{"compound": "cubic Al-Sc compound Al3Sc", "space_group": "Pm-3m", "system": "self-supporting film (orientation (111), thickness 0.47 nm), 2-layer slab at 300 K, current in the [10-1] direction", "method": "RPBE on rescaled r2SCAN geometries", "remark": "not checked against measurements", "bulk-normalized conductivity (CRTA, same τ as bulk)": 0.662}